{"formula": "acidic Si–C hydrolysis (cluster: Si(NH2)3-CH2SiH3, model for: SiCN, etchant: aq. H3O⁺)", "case": "3 extra explicit H2O, [etchant] = 1 M, associative pathway", "xc": "B3LYP-D4/C-PCM", "remark": "this method missed its lab check; probably overstates the barrier, as another protonated group would leave first", "increase in Gibbs energy at 25 °C across the pair of points setting the barrier in ωB97M-V [kJ/mol]": 141.0}
{"formula": "aqueous-phase hydrolysis of the B-N linkage by water in the B(OH)2-NHSiH3 cluster representing SiBN", "case": "associative route in pure H₂O, 3 explicit waters in addition to the reactants", "xc": "B3LYP-D4/C-PCM", "remark": "this method missed its lab check", "increase in Gibbs energy at 25 °C across the pair of points setting the barrier in ωB97M-V [kJ/mol]": 79.7}
{"formula": "P-O bond-breaking step in PSG wet etching by aqueous HF2⁻ (cluster model PO(OH)2-OPO(OH)2)", "case": "3 extra explicit H2O, [etchant] = 1 M, associative pathway", "xc": "B3LYP-D4/C-PCM", "remark": "this method missed its lab check", "increase in Gibbs energy at 25 °C across the pair of points setting the barrier in ωB97M-V [kJ/mol]": 108.8}
{"formula": "wet-etch step in which aqueous F⁻ breaks the Si-O bond of the SiO2 cluster model Si(OH)F2-OSiH3", "case": "1 further explicit water, etchant at 1 mol/L, associative path", "xc": "B3LYP-D4/C-PCM", "remark": "this method missed its lab check; with so few waters the separated reactants lie too high, so the etchant seems too reactive", "increase in Gibbs energy at 25 °C across the pair of points setting the barrier in ωB97M-V [kJ/mol]": 80.0}